Calculated properties

* Au5Zn [P-62m], -1% uniaxial strain along [0001]: optB88-vdW electronic DOS in a window of about ±0.2 eV centered on the Fermi energy 0.275 states/eV per atom
* Mn3NiAl4 [C2/m]: DFT-PBEsol volume 12.2 Å³/atom
* PtCo4Nb [F-43m], +3% biaxial strain parallel to (001): GAM electronic DOS in a window of about ±0.2 eV centered on the Fermi energy 1.439 states/eV per atom, DOS spin polarization near E_F -70.77 %, largest local magnetic moment (spin contribution) 1.723 μ_B
* MnSe [P63/mmc]: DFT-HSE06 (remark: not the ground state; doubtful: it relaxed to a cell whose proportions differ from the given one's by over 8%) largest local magnetic moment (spin contribution) 4.581 μ_B
* ZrGe2 [P4/nmm]: rSCAN electronic DOS in a window of about ±0.2 eV centered on the Fermi energy 0.784 states/eV per atom, energy difference ΔE with respect to the P6222 phase 135.3 meV per atom
* MoTa2Se2Te4 [P3m1]: r2SCAN+rVV10 volume 25.9 Å³/atom
* SOCl2 [P21/c], P = 2 GPa: HSE06+D3 cell length a 8.491 Å, b 5.612 Å, lattice constant c 7.263 Å, crystal density 2.320 g/cm³, ⟨d_NN⟩ 1.741 Å, minimum first-shell distance around O 1.431 Å
* SiSe2 [C2221]: DFT-HSE06 crystal density 3.562 g/cm³, ⟨d_NN⟩ 2.283 Å, cell length a 5.773 Å, b 11.28 Å, lattice constant c 10.65 Å, average distance from the Se site to its 2 nearest neighbors 2.290 Å [experimental value: SiSe2 (Ibam): density = 3.65 g/cm³]
* Ni2Pd2TiZr2As4 [Pm]: PET-OMat-S+D3(BJ) (machine-learned potential) Voigt–Reuss–Hill shear modulus 62.66 GPa, VRH Young's modulus 163.9 GPa, Voigt-Reuss-Hill Poisson ratio ν_VRH 0.308, longitudinal acoustic velocity (polycrystalline average) 5.311 km/s, transverse sound velocity v_t of the polycrystalline aggregate 2.797 km/s, Debye temperature from elastic wave velocities 367.9 K
* Nb5TaC3S6 [Cm]: PET-OMat-S (machine-learned potential) (remark: doubtful: it includes the strain energy of another functional's geometry) formation energy -0.89 eV atom⁻¹
* Cd4OS3 [Pmn21]: DFT-HSE06 longest O–neighbour distance in the first coordination sphere 2.228 Å
* CS2 [P42/mnm]: LDA+SOC (remark: doubtful) directionally averaged hole effective mass (harmonic mean) 1.127 m₀
* MnIn3Mg2S8 [R-3m]: DFT-r2SCAN volume 21.7 Å³/atom
* MoHf4 [R-3m]: DFT-r2SCAN electronic DOS in a window of about ±0.2 eV centered on the Fermi energy 0.780 states/eV per atom, Voigt–Reuss–Hill shear modulus 52.51 GPa, VRH Young's modulus 138.4 GPa, C11 196.2 GPa, C12 85.16 GPa, C13 83.82 GPa
* V2Mg2O7 [P-1], +0.5% axial strain in the [010] direction: HISS (remark: doubtful: the cell isn't fully relaxed) calculated direct band gap 5.397 eV, directionally averaged hole effective mass (harmonic mean) 3.039 m₀, energy relative to the unstrained structure 0.152 meV per atom, applied uniaxial stress (σ > 0 for tension) 0.734 GPa
* B2 CoSi, AFM, alternating (110) planes: DFT-PBEsol volume 10.5 Å³/atom